Calculated properties

With HSE06, we obtain for the (010) surface of NbCo6Al5 (Cmmm) (18.3 Å film) (remark: doubtful) a workfunction of 4.66 eV.
Calculations on a (001)-oriented orthorhombic Zr6Ru5Pd surface (Immm) (6.9 Å film) with HISS yield a workfunction of 4.29 eV.
With PBEsol, we obtain for a (100)-oriented tetragonal Zr2Ni2Sn surface (P4_2/mnm) (14.0 Å film) a workfunction of 3.70 eV.
Calculations on a (110)-oriented film of TiAg2Al (about 8 Å thick) with PBEsol yield a workfunction of 4.26 eV.
With MS1, we obtain for a (010)-oriented monoclinic La3GaSi surface (P2_1/m) (9.7 Å film) a workfunction of 3.06 eV.
Calculations on a (101)-oriented tetragonal La2Rh2Pd surface (P4/mbm) (6.9 Å film) with MS-B86bl yield a workfunction of 2.56 eV.
With PBEsol, we obtain for a (0001)-oriented rhombohedral Cu3Si2 surface (R-3m) (9.8 Å film) a workfunction of 5.10 eV.
With r²SCAN, we obtain for a (10-10)-oriented hexagonal ZrPtSi surface (P-62m) (20.8 Å film) a workfunction of 4.46 eV.
With HSE06, we obtain for the (001) surface of ScNi2Ge3 (I4/mmm) (11.9 Å film) a workfunction of 5.12 eV.
With r²SCAN+rVV10, we obtain for the (100) surface of LaCoNiP2 (I-4m2) (3.8 Å film) a workfunction of 4.52 eV.
With MGGAC, we obtain for the (100) surface of CaPtGeSi2 (I4mm) (8.5 Å film) a workfunction of 4.38 eV.
Calculations on the (010) surface of Sr2ZnGa2 (C2/m) (9.4 Å film) with HSE06 yield a workfunction of 3.08 eV.
Calculations on a (010)-oriented orthorhombic Sc3NiCu2 surface (Cmmm) (6.7 Å film) with PBEsol yield a workfunction of 3.53 eV.
With TM, we obtain for the (110) surface of Y2ZnIn (Fm-3m) (5.1 Å film) a workfunction of 3.54 eV.
With PBEsol+SOC, we obtain for a (0001)-oriented rhombohedral Au2Cu3 surface (R-3m) (14.3 Å film) a workfunction of 4.66 eV.
Calculations on a (10-10)-oriented hexagonal MgLaCu surface (P-62m) (19.8 Å film) with LDA yield a workfunction of 3.08 eV.
Calculations on a (110)-oriented monoclinic Sr3Cu2In4 surface (C2/m) (17.2 Å film) with vdW-DF3-opt2 (remark: doubtful: the cells may differ in a second way, such as a distortion that only some of them made, so their differences needn't come from the stated change) yield a workfunction of 3.40 eV.
With PBEsol, we obtain for a (110)-oriented cubic SnCoGe surface (F-43m) (10.4 Å film) a workfunction of 4.58 eV.
With HSEsol, we obtain for the (110) surface of Ru2IrSi3 (P4/mmm) (6.3 Å film) a workfunction of 5.07 eV.
Calculations on a (110)-oriented monoclinic Sr2Pd2Zn3 surface (C2/m) (11.4 Å film) with r²SCAN yield a workfunction of 2.68 eV.
With LDA, we obtain for a Sn-on-Sb substitution (site 1 of 4) in a sheet of Sb4Se3Te3 (25% Sn) (remark: doubtful) a workfunction of 5.27 eV.
Calculations on a sheet of WOF3 (Cmcm) (1 layer) with HSE06 yield a workfunction of 5.39 eV.
Calculations on a (11-20)-oriented trigonal Pt2NiAgAl6 surface (P3m1) (6.3 Å film) with SOGGA yield a workfunction of 4.68 eV.
Calculations on a (010)-oriented orthorhombic Fe2Pt3 surface (Fdd2) (12.9 Å film) with MS-PBEl (remark: doubtful: the cells may differ in a second way, such as a distortion that only some of them made, so their differences needn't come from the stated change) yield a workfunction of 4.51 eV.